formula & symmetry & case & method & density of states within about 0.4 eV of the Fermi energy [states/eV per atom] & spin polarization near the Fermi level [%] & net magnetic moment of the simulation cell (spin only) [μB] & largest single-site spin moment (m$_{max}$) [μB] \\
\hline
Mn1 Ni1 S1 Te1 & R3m, rhombohedral & neutral Te vacancy, calculated in a cell of 28 atoms & rVV10 & 0.638 & 34.89 & 22.87 & 3.610 \\